Computed values

* NbW2AlN4 (P3m1), (11-20) surface, 6.0 Å film: r2SCAN+SOC (remark: doubtful: the gap is so narrow that the bands may be crossed or inverted) calculated band gap Eg 0.12 eV
* Ga2In3N5 (Imm2), neutral indium-on-gallium antisite defect, 30-atom cell, from the pure elements: vdW-DF2 (remark: doubtful: it includes the strain energy of another functional's geometry) defect formation enthalpy ΔHf 1.97 eV
* Ru2WV3 (Cmmm), (010) surface, 6.4 Å film: DFT-r2SCAN work function φ 4.84 eV
* BiSn3LiTe5, (11-20) thin film, about 9 Å thick (on the ordered crystal's own axes), with Pb for the outermost Sn: DFT-r2SCAN calculated band gap Eg 0.63 eV
* M'-ytterbium orthotantalate, (010) surface, 16.0 Å film: DFT-PBEsol (remark: 4f levels left out) E_vac − E_VBM 7.79 eV
* IrV3Ti2 (R-3m): DFT-r2SCAN atomic volume 14.8 Å³/atom
* W2Ba3O9 (R-3c): DFT-HSE06 heat of formation -2.73 eV atom⁻¹
* HfTi3N (Pmn21), neutral Hf interstitial, 30-atom cell, from the pure elements: DFT-r2SCAN defect formation enthalpy ΔHf 3.38 eV
* Fe2MnSi (Fm-3m), lead at the silicon position, 1 in 8: mBEEF (remark: doubtful: the run may have ended in a false, metastable or unconverged electronic or spin state) N(E) within ~0.4 eV of EF 1.026 states/eV per atom, spin polarization ratio near the Fermi energy -23.87 %, total spin moment per cell 45.4 μ_B, highest spin magnetic moment among all atomic sites 2.680 μ_B
* InAgBaP2 (C2/m), (001) surface, 9.1 Å film: MS-B86bl E_vac − E_CBM 2.10 eV
* IrNb8 (Fmmm), neutral niobium-on-iridium antisite defect, 36-atom cell, Nb-rich: DFT-HSE06 (remark: doubtful: it includes the strain energy of another functional's geometry) defect formation enthalpy ΔHf -0.14 eV
* InAg3La3 (P-1), (001) surface, 14.6 Å film: DFT-HSE06 N(E) within ~0.2 eV of EF 0.767 states/eV per atom